{"compound": "RbCs2Cl3", "space_group": "P-3m1", "method": "DD-r²SCANH with spin-orbit coupling", "calculated band gap [eV]": 8.47}
{"compound": "KY2CuSe4", "space_group": "Cmcm", "method": "PBE", "magnetic moment [μB/atom]": 0.00}
{"compound": "MgCu3S4", "space_group": "P-4m2", "method": "r²SCAN+rVV10", "density [g/cm³]": 3.89, "cohesive energy [eV/atom]": 3.87, "states at Fermi level [per eV per atom]": 0.825}
{"compound": "PdCdO3", "space_group": "R-3", "method": "HSE06", "calculated least direct gap [eV]": 2.65}